Calculated properties

cubic GaCoMnTi (F4̄3m, #216) by MACE-MPA-0 (machine-learned potential) => bulk elastic modulus 146 GPa
cubic FeMnNbZr (F4̄3m, #216) by DFT-PBEsol => bulk elastic modulus 205 GPa
HfMoSi2C4 (P3m1) by MACE-MPA-0 (machine-learned potential) (remark: doubtful: it relaxed to a cell whose proportions differ from the given one's by over 8%) => bulk elastic modulus 179 GPa
tetragonal CoFeCaC₂ (I4̄m2, #119) by DFT-PBEsol => bulk elastic modulus 142 GPa
orthorhombic Co₆FeNi (Cmmm, #65) by PET-OMat-S (machine-learned potential) => bulk elastic modulus 175 GPa
tetragonal CuPdHf (I4mm, #107) by DFT-HSE06 => bulk elastic modulus 155 GPa
tetragonal Mo₅W₂Ta (P4₂/mmc, #131) by PET-OMat-S (machine-learned potential) => bulk elastic modulus 256 GPa
MoTeSe (Pmn21) by DFT (LDA) => bulk elastic modulus 118 GPa
tetragonal FeCrSrP₂ (I4̄m2, #119) by DFT-r2SCAN => bulk elastic modulus 85 GPa
tetragonal Sn₂FeMn (P4/mmm, #123) by PET-OMat-S (machine-learned potential) (remark: not the ground state) => bulk elastic modulus 128 GPa
orthorhombic SnNiLa₂ (Pnma, #62) by DFT-r2SCAN => bulk elastic modulus 54 GPa
monoclinic Al₂In₄Ca₃ (C2/m, #12) by PET-MAD-S 1.6 (machine-learned potential) => bulk elastic modulus 40 GPa
tetragonal ordered LiMg₀.₅Cd₀.₅Sb (P4̄m2, #115) by DFT-r2SCAN => bulk elastic modulus 41 GPa
monoclinic Sn₂MgBr₆ (C2/m, #12) by rev-vdW-DF2 => bulk elastic modulus 18 GPa
rhombohedral Cu₄Pt₂Ni (R3m, #160) by SevenNet-0 (machine-learned potential) => bulk elastic modulus 165 GPa
trigonal WNbS₂Se₂ (P3̄m1, #164) by r²SCAN+D3(BJ) => bulk elastic modulus 56 GPa